Calculated properties

the gas-phase oxidative addition MoHCp(CO)2 + HCl → MoH2CpCl(CO)2 was studied in ωB97X-D3(BJ), where its Hirshfeld charge of the molybdenum atom in the product equals 0.36 e.